Calculations on SiF adsorbed on Ru/Si-terminated CsCl-type RuSi(110) (in-plane cell area 0.97 nm²) with r2SCAN+rVV10//rev-vdW-DF2 (remark: not checked against measurements) yield a Ē_f per adsorbate (θ = 1.0 nm⁻², zero of energy: HF(g), SiH<sub>4</sub>(g), H<sub>2</sub>(g)) of -1.87 eV, a Ē_f per adsorbate (θ = 4.1 nm⁻², zero of energy: HF(g), SiH<sub>4</sub>(g), H<sub>2</sub>(g)) of -1.85 eV and a Ē_f per adsorbate (θ = 8.2 nm⁻², zero of energy: HF(g), SiH<sub>4</sub>(g), H<sub>2</sub>(g)) of -1.77 eV.
Calculations on GaN (wurtzite), Y content 33.3% of cation sites ((0001) epitaxial film, +1% biaxial strain, alloy modeled by one Ga<sub>32</sub>Y<sub>16</sub>N<sub>48</sub> SQS, polarization reversal of 48 formula units along the lowest path found without constraints) with DFT-LDA (remark: not checked against measurements) yield a switching barrier E<sub>b</sub> of 52.0 meV per formula unit.
Calculations on the reaction Ir(C2H4)2Cp(g) + AlI3(g) + 1/2 H2(g) → IrAl(s) + CpH(g) + 2 C2H4(g) + 3/2 I2(g) with optB88-vdW//rev-vdW-DF2 (remark: this method missed its lab check, putting depositions too far uphill) yield an electronic energy change of the reaction, ΔE of 0.84 eV, a ΔG<sub>rxn</sub> (200 °C, each gas at 1 bar) of -0.60 eV, a ΔG<sub>rxn</sub> (300 °C, each gas at 1 bar) of -0.89 eV and a ΔG<sub>rxn</sub> (400 °C, each gas at 1 bar) of -1.17 eV.
Calculations on interstitial H adjacent to a Sc substitutional on Hf in ordered Hf<sub>0.5</sub>Zr<sub>0.5</sub>O<sub>2</sub> (space group Pc) (polar orthorhombic phase, Hf and Zr in alternate (001) planes, charge -2, C1 symmetry, atom: the defect's H, with 1 Zr, 1 Hf and 5 O as neighbours) with r2SCAN meta-GGA yield a highest single-atom vibrational wavenumber with all other atoms frozen of 1531 cm⁻¹, an Einstein wavenumber along the intermediate principal axis (all other atoms fixed) of 1311 cm⁻¹ and an Einstein wavenumber along the softest principal axis (all other atoms fixed) of 1047 cm⁻¹.
Calculations on NiAs-type ScTe (space group P63/mmc) with r2SCAN + Boltzmann transport with electron-phonon scattering (remark: this method missed its lab check; without dispersion, so weakly bound layers or chains may lie too far apart) yield a ρ<sub>a</sub>(295 K), phonon-limited of 61.9 μΩ·cm, a c-axis phonon-limited resistivity at 295 K of 27.6 μΩ·cm, a phonon-limited ρ (295 K, from direction-averaged σ) of 43.8 μΩ·cm and a λ<sub>mfp</sub> at 295 K, from ρλ/ρ<sub>e</sub>-ph of 4.53 nm.
With B2GP-PLYP-D3(BJ)//ωB97X-D3(BJ), we obtain for gaseous Ir(NH2) (name: amidoiridium) (remark: the singlet is spin-contaminated, so the true gap is probably about twice this) a singlet–triplet splitting ΔE<sub>ST</sub> (singlet minus triplet, no ZPE) of 0.30 eV.
Calculations on a Li substitutional on Zn adjacent to a Hf substitutional on In in indium gallium zinc oxide (space group P2/m) (ordered cation arrangement, most stable geometry at each charge q) with HSE06 hybrid DFT (remark: the supercell may bias an open shell's anisotropy; not checked against measurements) yield a dΔE_f/dε for (001) in-plane biaxial strain (positive in tension), q = +1, ε<sub>F</sub> = 0 at the VBM of 27 meV/% and a dE^f/dε under [100] uniaxial tension, charge state +1, E<sub>F</sub> = E<sub>V</sub> of -7 meV/%.
With DFT (PBEsol), we obtain for Co dopant at the coincident-lattice interphase boundary between Cu(111) and body-centred cubic Ta(110) (solute coverage 1 atom per 0.78 nm², 14:10 coincidence cell, 10.2° rotation, Ta strained 3.1% and -2.7%) (remark: not checked against measurements; an idealized interface, with no sites tried inside the Ta) an impurity segregation energy from substitutional solution in bulk copper, energetically most favourable site (negative if bound) of -0.50 eV.
With r2SCAN meta-GGA, we obtain for an O atom (bonded to 3 In and 1 Ga; 3.37 Å from the defect) at interstitial H (charge -1; as a hydroxyl; nearest metals In at 2.4 Å, Zn at 2.6 Å, In at 2.8 Å, In at 2.8 Å and In at 3.1 Å) in amorphous InGaZnO_x (In/Ga/Zn molar ratio 4/1/1) (remark: not checked against measurements; a learned potential made the glass; metals trap two of the electrons, and in HSE06 such forms are almost never as stable as charge +1; includes a lasting rearrangement of the glass; without the cell's charged background, about 0.2 eV higher per unit of positive charge; with the core hole its sign may differ) an initial-state contribution to the O 1s binding energy shift from the average over O atoms in the defect-free film of -0.28 eV and a defect-induced initial-state shift in the O 1s binding energy of the same atom of 0.02 eV.
With transition-state theory on optB88-vdW//r2SCAN+rVV10, we obtain for the reaction Hthd → C11H19O2* + H* (by C-H scission; Hthd = 2,2,6,6-tetramethyl-3,5-heptanedione (enol)) on bare Ru(0001) (1.57 nm² cell, gas at 10 Pa) (remark: r2SCAN+rVV10 missed its lab check on sticking probabilities) an Arrhenius activation energy of the reaction from the adsorbed state at 250 °C of 0.43 eV, a log10 of the first-order rate constant for reaction of the adsorbed species, in s⁻¹, at 250 °C of 9.0, a log10(k_−1/s⁻¹) for the reverse step at 250 °C of 7.2 and a log10 of the reaction probability at 250 °C of 0.0.
Calculations on Cr_W with adjacent adsorbed H in monolayer 2H-WS<sub>2</sub> without substrate with HSE06 hybrid DFT (remark: such sites, shapes and spins missed their lab check) yield a Cr–S bond length to the nearest neighbor (q = +1) of 2.30 angstrom, a net Bader charge of Cr in the +1 charge state of 1.20 e, a H–S bond length to the nearest neighbor (q = +1) of 1.35 angstrom, a height of the H atom above the outermost atomic plane (q = +1) of 1.19 angstrom, a net Bader charge of H in the +1 charge state of 0.10 e and a Cr–S bond length to the nearest neighbor (q = 0) of 2.30 angstrom.
Calculations on PrAlO<sub>3</sub> in its perovskite form (SG R-3c, σ<sub>ij</sub> = 0, pseudocubic a ≤ b ≤ c) with r2SCAN+rVV10 (remark: this method missed its lab check) yield an a-axis soft-mode frequency of 166 cm⁻¹, a frequency of the b-polarised soft phonon of 166 cm⁻¹, a c-axis soft-mode frequency of 166 cm⁻¹, a soft-mode share of the a-axis lattice permittivity of 0.34, a relative contribution of the soft mode to the lattice dielectric constant along b of 0.34 and a soft-mode share of the c-axis lattice permittivity of 0.34.
With DFT (PBEsol), we obtain for a random distribution of carbon vacancies in tungsten monocarbide (space group P-6m2) (C-site fraction 24%, overall site fraction 11.8/100) a density of states at the Fermi level of 0.39 states/(eV atom).
With ωB97X-D3(BJ), we obtain for gaseous WF2 (name: tungsten difluoride) (remark: a ground state's spin is unsure) a centre-to-ligand W–F distance of 1.829 angstrom and an angle F-W-F of 180 degrees.
Calculations on the gas-phase dissociation SiCl3(NMe2)⁺ → SiCl3 + NMe2⁺ with ωB97M-V//ωB97X-D3(BJ) (remark: not checked against measurements; a ground state's spin is unsure; the ion is taken intact, though it has a lower isomer) yield a ΔE<sub>diss</sub>(0 K) of 4.47 eV.
Calculations on Cr at a substitutional site in molybdenum with DFT (PBEsol) (remark: this method missed its lab check) yield a formation energy change ΔE<sub>form</sub> for a -1.5% hydrostatic change in cell volume of -100 meV, a formation energy change ΔE<sub>form</sub> for a +1.5% hydrostatic change in cell volume of 94 meV, a formation energy shift under -2% in-plane biaxial strain on (110) of -161 meV, a formation energy shift under +2% in-plane biaxial strain on (110) of 123 meV, a formation energy relative to the unstrained crystal at -1% strain under [100] uniaxial stress of -33 meV and a formation energy relative to the unstrained crystal at +1% strain under [100] uniaxial stress of 30 meV.
With r2SCAN+rVV10, we obtain for a surface Al atom (bonded to 6 Ru and 3 Al, and to Cl of the adsorbate; level with the adsorbate-free surface's top heavy atom; one of 2 alike) beside reacted SiMe2Cl2 (split into C2H6Si (on Ru) and 2 × Cl (on Al and Ru)) on clean RuAl(110) (coverage 1.00 × 10¹⁴ cm⁻²) (remark: other products may be lower) a length of the shortest aluminum–ruthenium bond of 2.53 angstrom, a longest Al–Ru bond of 2.66 angstrom, a shortest Al-Al bond distance of 2.91 angstrom, a max. Al-Al bond distance of 2.99 angstrom and a surface–adsorbate Al–Cl bond length of 2.44 angstrom.
With HSE06 ΔSCF on r2SCAN+rVV10 geometries, we obtain for an O atom (in C2F3O2; bonded to C; accepting an H bond from O) of the adsorbed product of the step OH* + CF3COOH → O2CCF3* + H2O on surface-hydroxylated (0001) α-Al<sub>2</sub>O<sub>3</sub> (areal density of bridging OH = 15.3 nm⁻²) (coverage 0.73 × 10¹⁴ cm⁻²) (remark: its lab check passed, but had no case like this; the product may have lower forms; less sure, as electrons probably drifted into a level that the hole pulls down) a BE(O 1s) relative to E<sub>vac</sub> of the surface prior to adsorption (single-line experimental calibration) of 536.33 eV and a ΔE<sub>B</sub>(O 1s) relative to the substrate line of 2.17 eV.
With RPBE-D3//r2SCAN+rVV10, we obtain for HBr adsorbed on AlN(0001), with NH2 on three in four of the top Al atoms and NH3 on the rest (coverage 1.00 per nm², intact) (remark: not checked against measurements; the slab has an unscreened polarization field; at best metastable, as a reacted form is lower in r2SCAN+rVV10) an adsorption energy (negative if bound) of -0.22 eV.
Calculations on a Se substitutional on O in zinc monoxide (net charge +2 e) with r2SCAN meta-GGA yield a QTAIM charge of a single Zn atom 5.0 Å away from the defect centre of 1.23 e.
Calculations on Pca2₁ HfO<sub>2</sub> with Zr on 75% of cation sites, the dopants filling neighbouring cation planes one after another along b (Zr<sub>24</sub>Hf<sub>8</sub>O<sub>64</sub> cell at zero stress, coherent polarization reversal along the Pbcm pathway, O ions moving across the cation planes) with r2SCAN meta-GGA (remark: not checked against measurements) yield a switching barrier E<sub>b</sub> of 152.3 meV per formula unit, an energy of the switched state relative to the initial state, with the dopant sites unchanged of -0.1 meV per formula unit and a P<sub>sp</sub> (half the switching charge along c) of 68.1 μC/cm2.
With HSE06 on r2SCAN+rVV10 geometries, we obtain for the planar-constrained layered hexagonal phase of Al<sub>0.75</sub>Sc<sub>0.25</sub>N with 4.17% of the cations replaced by Be and 4.17% of the anions by O (fully relaxed, single Al<sub>34</sub>Sc<sub>12</sub>Be<sub>2</sub>N<sub>46</sub>O<sub>2</sub> SQS) (remark: not checked against measurements) an E<sub>VBM</sub> − E<sub>VBM</sub>(wurtzite), aligned at the anions of 1.27 eV and a ΔE<sub>c</sub> relative to wurtzite (anion-aligned) of -0.37 eV.
Calculations on an isolated neutral Cr–Mo atom pair (lab energies for Mo on stationary Cr, classical scattering off the repulsive wall of the lowest electronic state found) with scalar-relativistic r2SCAN (remark: not checked against measurements) yield a nuclear stopping cross section at 285 eV of 454 eV Å², a nuclear stopping cross section at 854 eV of 901 eV Å², a nuclear stopping cross section at 2845 eV of 1740 eV Å² and a nuclear stopping cross section at 8536 eV of 2690 eV Å².
With r2SCAN+rVV10, we obtain for the reaction Si-CH3 + H2O → Si-OH + CH4 of one molecule with one Si-CH3 bond in OSG (SiCOH) with one methyl group per three Si atoms (modeled as Si<sub>30</sub>C<sub>10</sub>O<sub>55</sub>H<sub>30</sub>) (pre-reaction complex at one 1.83 Å Si–C bond chosen for a low-energy transition state, attacked Si bonded to 3 O and 1 C, leaving C bonded to 3 H and 1 Si at 110°, 111° and 112° to that bond) (remark: the glass is a bond-switching model) a Si–C distance for the scissile bond (attacked to departing atom) of 1.85 angstrom, a separation between the Si under attack and the incoming molecule's O of 2.45 angstrom, a distance d(O–H) between the molecule's O and the H being transferred of 0.97 angstrom and a distance between the leaving-group carbon and the transferring hydrogen of 2.73 angstrom.